| compound | symmetry | theory | mean nearest-neighbour (NN) distance of titanium for a coordination number of 12 [Å] |
|---|---|---|---|
| Ag<sub>3</sub>AlCoTi<sub>3</sub> | C222 | DFT (PBEsol) | 2.804 |